Calculated properties

When MnGeS2 in #12 (-1.5% (001) biaxial strain, out-of-plane dimension fixed) is calculated with HSE06, the theoretical bandgap is 1.27 eV.
When Si2GeSn in #51 is calculated with PBE, the theoretical bandgap is 0.00 eV.
We ran r2SCAN+rVV10 on SmPd2Ga2 in #139 and found that its theoretical bandgap is 0.00 eV.
When Tl2LiInCl6 in #164 is calculated with HSE06@PBE, the theoretical bandgap is 4.85 eV.